Calculated properties

compound & symmetry & system & theory & remark & result \\
\hline
gas-phase dissociative ionization e⁻ + SiCl2(OSiMe3) → SiCl(OSiMe3)⁺ + Cl + 2 e⁻ & - & - & CCSD(T)//ωB97X-D3(BJ) & not checked against measurements & thermochemical threshold energy at 0 K 11.50 eV \\
tetragonal (P42/nmc) HfO2 with La on 6.25% of the cation sites and compensating vacancies on 1.56% of the O sites, with the dopants filling adjacent cation planes in turn, normal to the polar phase's c axis & - & stress-free, Hf30La2O63 cell & GGA-PBEsol & not checked against measurements; the tetragonal cell is distorted, and is tetragonal only on average & mean optical permittivity 5.14 \\
amorphous In2O3 & - & O atom (of a hydroxyl; neighbours In at 2.19 Å (which has 5 O), In at 2.31 Å (6 O), In at 2.47 Å (5 O); H at 0.974 Å; 0.97 Å from the defect) at interstitial H (charge +1; as a hydroxyl; nearest metals In at 2.6 Å, In at 2.7 Å, In at 3.1 Å, In at 3.3 Å and In at 3.4 Å), 1 eV broadening, energy scale calibrated to ZnO's measured peak & r2SCAN with half a core hole & such values missed their lab check; a learned potential made the glass; includes a lasting rearrangement of the glass & onset of the O K-edge absorption (where the cross-section reaches 0.25 Mb) 533.23 eV; centroid of the O K-edge absorption (over 528 to 548 eV) 539.82 eV; peak energy of the O K-edge absorption (1st of 4 peaks) 534.8 eV; peak energy of the O K-edge absorption (2nd of 4 peaks) 536.2 eV; peak energy of the O K-edge absorption (3rd of 4 peaks) 539.5 eV; peak energy of the O K-edge absorption (4th of 4 peaks) 546.7 eV \\
amorphous 1:2:1 indium-gallium-zinc oxide & - & O atom (bonded to 3 Ga; 2.62 Å from the defect) at an O vacancy (charge +2; the missing O was bonded to 1 In, 1 Ga and 1 Zn; nearest metals Zn at 2.5 Å, In at 2.8 Å, Ga at 2.9 Å, Ga at 3.2 Å and Zn at 3.3 Å) & HSE06 on r2SCAN geometries & such values missed their lab check; a learned potential made the glass; the sign means little, as η is near 1 & quadrupole coupling C_Q of ¹⁷O 5.96 MHz \\
pristine (010) face of beta-Ga2O3 & - & band of the umbrella of CH3 bonded to N (mixed with the antisymmetric deformation of CH3 bonded to Si; 2 modes per cell) at the reacting site after the step SiMe3(NMe2) → SiMe3* + NMe2*, 1.4 nm² cell & GGA-PBEsol & such values missed their lab check in r2SCAN+rVV10; the product may have lower forms & harmonic wavenumber (intensity-weighted mean) 1394 cm-1 \\
bare Ge(100) slab with p(2×2) dimer buckling & - & Zr atom (in Cl3Zr; bonded to 3 Cl, and to 3 Ge of the surface) of the adsorbed product of the step ZrCl4 → ZrCl3* + Cl*, coverage 0.78 per nm² & r2SCAN ΔSCF on r2SCAN+rVV10 geometries & its lab check passed, but had no case like this; its calibration, in a metal, may not carry over; the product may have lower forms; less sure, as electrons probably drifted into a level that the hole pulls down; less sure for a transition metal in a compound & core-level Zr 3d5/2 binding energy (from the vacuum level of the adsorbate-free surface, calibrated to one measured line) 185.59 eV \\
a 2-atom Sn cluster on Pt(111) & - & lowest form found, unreacted with the surface & r2SCAN+rVV10 & this method missed its lab check; the program warned about an electronic state & binding energy per atom against isolated adatoms (positive if bound) -0.11 eV; energy to detach one atom as an isolated adatom -0.23 eV; binding energy per atom against free atoms (positive if bound) 5.33 eV \\
Si(111), with one OH on each top Si atom & - & ordered monolayer of the silanetriol C18H40O3Si (O-H* + R-Si(OH)3 → O-Si(OH)2R* + H2O, R = octadecyl), 3.13 molecules per nm², 2 per cell & BEEF-vdW on rev-vdW-DF2 geometries & not checked against measurements; the silanes aren't cross-linked & reaction energy per molecule (from the uncoated surface and the gas, negative if favourable) -1.80 eV \\
(101) face of α-cristobalite (SiO2) bearing 4.9 single silanols (≡Si–OH) per square nanometre & - & reaction O-WF5* + H2S → O-WF4(SH)* + HF (co-reactant's ligand exchange; following O-H* + WF6 → O-WF5* + HF; the grafted W is bonded to one O of the surface), 1.63 nm² cell & rev-vdW-DF2//r2SCAN+rVV10 & r2SCAN+rVV10 missed its lab check on barriers; a higher saddle may lie on the way & activation barrier (from the adsorbed state) 1.00 eV; transition-state energy (relative to the separated reactants) 0.61 eV; reverse barrier (from the adsorbed products) 0.46 eV; overall barrier (largest rise from any state to a later one, desorption included) 1.00 eV \\
gold & Fm-3m & substitutional P impurity & RPBE & the same calculation in PBEsol missed its lab check & lowest principal value of the elastic dipole (positive if it expands the crystal) 0.6 eV; middle principal value of the elastic dipole (positive if it expands the crystal) 0.6 eV; highest principal value of the elastic dipole (positive if it expands the crystal) 0.9 eV \\
Rh(hfac)(CO)2* → Rh(CF3C(O)CC(CF3)O)(CO)2* + H* on Rh(111) + 23.5 B/nm² & - & 1.57 nm² cell, hfac: hexafluoroacetylacetonate & optB88-vdW//rev-vdW-DF2 & the same calculation in rev-vdW-DF2 missed its lab check on clean surfaces' barriers; the layer has a lower arrangement that the search missed; the barrier may be too high, as the path starts above the reactants' lowest state; the surface itself rearranges; the layer rearranges into a higher form than its reference, and a lower one may exist; the search may have missed a lower arrangement of the layer; only an estimate, as no saddle converged & energy of the transition state relative to the gas-phase reactant -1.31 eV; energy of the transition state less that on the clean surface, both relative to the gas 0.61 eV \\
pre-reactive complex for the protonolysis reaction NiCl2 + CH3CH2OH → Ni(CH3CH2O)Cl + HCl in the gas phase & - & triplet & PW6B95-D3(BJ)//ωB97X-D3(BJ) & not checked against measurements & enthalpy at 298 K relative to the separated reactants -94.1 kJ/mol \\
hafnia & Pca21 & complex of C at the O position and Sc at the Hf position, in its lowest form at each charge & r2SCAN meta-GGA & not checked against measurements & transition level above valence band (+2/-1) 2.50 eV; pressure coefficient of the transition level's height above the valence band (+2/-1) 5 meV/GPa; pressure coefficient of the transition level's depth below the conduction band (+2/-1) 6 meV/GPa \\
conversion of Ir(acac)(CO)2 to IrH(acac)(NH2)(CO)2 by vapor-phase oxidative addition of NH3 & - & acac: acetylacetonate & ωB97X-D3(BJ) & - & zero-point contribution to the reaction enthalpy 2.4 kJ/mol \\
MoCl4 adsorbed on I-precovered (5.9 nm⁻²) Si-terminated Mo3Si(110) & - & 1.35 nm² cell & RPBE//rev-vdW-DF2 & the same calculation in rev-vdW-DF2 missed its lab check on clean surfaces; it may split as it lands; it binds differently on the clean surface & change in adsorption energy from the clean surface (positive if weaker) 1.85 eV \\
Hf0.25Zr0.75O2 in the tetragonal P42/nmc structure with La replacing 6.25% of the cations, charge-balanced by vacancies on 1.56% of the O sites & - & stress-free, one quasi-random Zr23Hf7La2O63 cell & DFT-LDA & the same calculation in r2SCAN+rVV10 missed its lab check & energy relative to the polar Pca21 phase -3.8 meV per formula unit \\
anatase TiO2 (I41/amd) with H on 1.56% of the O sites (9.1×10²⁰ cm⁻³) & - & periodic array of neutral dopants, at the undoped r2SCAN lattice & r2SCAN meta-GGA & not checked against measurements & mean linear lattice strain if the cell were freed -0.011 %; lattice strain along c if the cell were freed -0.290 %; lattice strain perpendicular to c if the cell were freed 0.128 %; linear lattice strain per dopant density -0.12 Å³; computed change in the band gap from the dopants' lattice strain alone -0.016 eV \\
borosilicate glass (Si30B8O72 model, Si:B = 15:4) & - & reaction B-O + H2 → B-H + H-O of one molecule with one B-O bond, at one 1.37 Å bond picked as typical, with the attacked B bonded to 3 O, and the leaving O to 1 B and 1 Si at an angle of 118° to the bond & r2SCAN+rVV10 & the glass is a bond-switching model; the attacked bond doesn't fully break & computed gap of the cell at Γ (at the transition state) 6.16 eV; computed gap of the cell at Γ (in the product) 5.58 eV \\
GaN (space group P6_3mc) doped with 6.1×10²⁰ cm⁻³ of Sn replacing 1.39% of the N atoms & - & periodic array of neutral dopants, at the undoped r2SCAN lattice, no spin-orbit coupling & TASK on r2SCAN geometries & not checked against measurements & magnetic moment per dopant 1 μB; magnetic moment on Sn 0.29 μB; magnetic moment on Sn's neighbors 0.17 μB \\
M-phase (P21/c) HfO2 (001) film with 6 layers of metal ions and vacuum on both sides & - & 2×1 cell, bare, doped with 1 Ca for Hf and 1 O vacancy per 53 Å² cell, dopants in the middle layers & r2SCAN+rVV10 & not checked against measurements; the k-mesh can miss a band edge & ionisation energy (face with the higher vacuum level) 7.41 eV; ionisation energy (face with the lower vacuum level) 7.13 eV; electron affinity (face with the higher vacuum level) 3.69 eV; electron affinity (face with the lower vacuum level) 3.41 eV; computed band gap (counting any surface states) 3.72 eV \\
Hf0.5Zr0.5O2 + 12.5 at.% Y (cation basis), orthorhombic Pbca, antipolar, with 3.12% of O sites empty to balance the dopant charge & - & clamped to the polar phase's (001) plane at +2% biaxial strain, in its own lowest orientation, one quasi-random Hf14Zr14Y4O62 cell & r2SCAN+rVV10 & - & effective coordination number of Y 6.6; mean bond length of Y 2.294 Å; effective coordination number of Hf 6.6; mean bond length of Hf 2.136 Å; effective coordination number of Zr 6.5; mean bond length of Zr 2.152 Å \\
a shorted capacitor of polar (Pca21) ZrO2 (001) between Mo(110) electrodes & - & 8 cation planes thick, bcc Mo strained to fit the film, abrupt single-domain model, polarization counted from cubic fluorite, with 1/2 F added for each outermost cation at its top interface, polarized away from the top interface & PBEsol on r2SCAN+rVV10 geometries & not checked against measurements & shift of the top interface's electron barrier from the stoichiometric interface's 0.03 eV \\
tantalum carbide & Fm-3m & in tension along [110], other stresses relaxed & r2SCAN meta-GGA & - & volume change (at 1% tensile strain) 0.5 %; volume change (at 2.5% tensile strain) 1.3 %; volume change (at 5% tensile strain) 2.6 %; volume change (at 7.5% tensile strain) 3.9 % \\
oxidative addition RhH(CO)3(g) + HF(g) → RhH2F(CO)3(g) & - & - & transition-state theory with Eckart tunneling on ωB97M-V//ωB97X-D3(BJ) & this method missed its lab check on rates; may be far slower at low pressure & log10 of the rate constant in cm³ molecule⁻¹ s⁻¹ (100 °C, high-pressure limit) -31.7; log10 of the rate constant in cm³ molecule⁻¹ s⁻¹ (200 °C, high-pressure limit) -27.8; log10 of the rate constant in cm³ molecule⁻¹ s⁻¹ (300 °C, high-pressure limit) -25.2; log10 of the rate constant in cm³ molecule⁻¹ s⁻¹ (400 °C, high-pressure limit) -23.3 \\